DFT results

Formula & System & Theory & Remark & Result \\
\hline
rhombohedral barium titanate & Fe on the Ba site, with the pure elements as reservoirs & r2SCAN with HSE06 band edges & not checked against measurements & defect formation energy with EF halfway between the VBM and CBM 5.12 eV; equilibrium charge state for a mid-gap Fermi level 1 e \\
vacant O site at the 180° domain wall lying in the (010) plane of the polar o-phase (Pca2₁) of HfO₂ & with the tetragonal pattern kept and the polar layers in register, charge +2, defect at (0.25, 0.75, 0.25) of the non-polar parent's cell, 3-fold O site, one defect per 106 Å² of wall & r2SCAN+rVV10 & not checked against measurements; a lower form on the path isn't counted; uncorrected for its images' field, which can attract the wall & defect binding energy at the domain wall, where positive values favor binding 0.369 eV \\
bare silicon (001) surface with a 2×1 reconstruction & band of the Sn-H stretch of SnH3 bonded to Si (the lower in wavenumber of 2 such; one mode per cell) at the reacting site after the step SnH4(g) → SnH3* + H* (at the two atoms of one dimer (bare Si and bare Si)), 2.4 nm² cell & rev-vdW-DF2 & the product may have lower forms & average length of the stretching bonds 1.736 Å \\
Ru(CH₂CHCHCH₂)(CO)₂(ads) → Ru(CO)₂(ads) + CH₂CHCHCH₂(ads) on Ru(0001) & - & rev-vdW-DF2 & the saddle has no imaginary mode on a rigid slab & breaking Ru-C bond distance at the TS 3.73 Å; net atomic Bader charges summed over the adsorbate in the transition state -1.08 e; ZPVE correction to the forward barrier height -0.09 eV \\